DFT results

AlFeCo₂ [Cmmm], Cmmm chemical order, 50% hetero-pairs by MS2 -> net moment 1.3 μB/atom; vs experiment: AlFeCo2 (Fm-3m): saturation moment per atom = 1.38 μB (at 4.2 or 5 K)
Mn3CoNi8 [Pmmm] by PBE -> net moment 1.2 μB/atom
neodymium monoselenide (NdSe) [Fm3̄m], constrained to the NdTe lattice by LDA -> net moment 2.0 μB/atom
α-manganese arsenide [P6₃/mmc] by LDA -> net moment 1.3 μB/atom; vs experiment: saturation moment per atom = 1.7 μB (NiAs type)
In₄MnEu [Pmma] by PBE+U -> net moment 0.7 μB/atom
V₂S₃Te [P3m1] by vdW-DF-cx -> net moment 0.2 μB/atom
HfNbVMoO8 [Pmmm] by r2SCAN -> net moment 0.3 μB/atom
Al₄NiCa₅P₅ [P3m1] by PBE -> net moment 0.0 μB/atom
SnVS₄ [C2/m], uniaxial strain ∥ [001]: +2.4% by LDA -> net moment 0.0 μB/atom
FePb₂AsO₆ [Fm3̄m], pressurized to 5 GPa by r2SCAN -> net moment 0.5 μB/atom
chromium niobate (CrNbO₄) [Imm2] by PBEsol -> net moment 0.5 μB/atom
Pt₃Fe [P4/mmm], pressurized to 4.5 GPa by PBEsol -> net moment 0.0 μB/atom; vs experiment: Pt3Fe (disordered, Fm-3m) at ambient pressure: saturation moment per atom = 1 μB (disordered by plastic deformation, 24.9 at.% Fe)